Compound & Space group & System & Theory & Remark & Result & measured \\
\hline
murdochite-type MnNi₆O₈ & - & - & DFT-r2SCAN & - & magnetic moment 0.20 Bohr magnetons per atom & - \\
Pb3SnRu2O9 & P4/mmm & +4.5% biaxial strain in the (001) plane & PET-OMat-S (machine-learned potential) & - & volume 13.8 Å³/atom & - \\
Zn₂EuCSe & P3m1, No. 156 & biaxial ε_∥ = -3%, (0001) plane & MACE-MPA-0 (machine-learned potential) & - & volume 17.3 Å³/atom & - \\
In2NSb & Cm & -2.4% uniaxial strain along [100] & PET-MAD-S 1.6 (machine-learned potential) & - & volume 23.2 Å³/atom & - \\
NaCl-type LaSb & - & biaxial ε_∥ = -2%, (001) plane & PET-OMat-S (machine-learned potential) & without LO-TO splitting & highest optical phonon frequency at Γ 127 cm-1 & - \\
NiPdSi₂ & P2₁/m, No. 11 & biaxial ε_∥ = +1%, (001) plane & WC & - & calculated energy gap 0.00 eV & - \\
ordered SnS₀.₅Se₀.₅ & R3̄m, No. 166 & 25% unlike-species pairs, R3̄m ordering & DFT-PBE & - & energy difference ΔE with respect to the R3̄m arrangement having 12% dissimilar-atom pairs 0.083 meV per atom & - \\
Ru₂LaKO₆ & I4̄2m, No. 121 & biaxial ε_∥ = -0.75%, (001) plane & DFT-r2SCAN & - & strain perpendicular to the (001) plane 0.589 % & - \\
MgHf2O5 & Cmcm & +0.75% uniaxial strain along [001] & DFT-PBE & - & effective mass of electrons 0.48 m0 & - \\
GeGa₂S₄ & R3̄m, No. 166 & at p = 4 GPa & rev-vdW-DF2 & - & change in cell volume -6.886 % & - \\
ordered PtNiGe₀.₅Si₁.₅ & Pm, No. 6 & biaxial ε_∥ = -1%, (100) plane & DFT-PBE & - & volume 14.0 Å³/atom & - \\
FeAgO₂ & R3̄m, No. 166 & [11̄00] axis strained by +4.5%, remaining dimensions unchanged & DFT-PBEsol & - & magnetic moment 0.26 Bohr magnetons per atom & - \\
Ge2Sb2Te5 & Cm & -3% biaxial strain in the (001) plane & SCAN & - & calculated energy gap 0.00 eV & Ge2Sb2Te5 (hexagonal): optical gap 0.5 eV (degenerate p-type, Burstein-Moss shifted) \\
TaNb2V2N5 & R3m & - & PET-OMAD-S (machine-learned potential) & - & volume 9.7 Å³/atom & - \\
SnHfSSe₃ & P3m1, No. 156 & at p = 4.5 GPa & PBE+D3(BJ) & without LO-TO splitting & highest optical phonon frequency at Γ 337 cm-1 & - \\
Ge₂BiSb₃Te₈ & Cm, No. 8 & - & HSE06@PBE & doubtful: the step to a band edge, which was taken from another method's bands, may not hold here & calculated minimum direct energy gap 0.522 eV & - \\